When Si: silicon with 1 Al, 1 Si and 1 H added, in charge state +2, structure bc3c11 is calculated with PBEsol, the energy relative to the starting structure is 0.85 eV.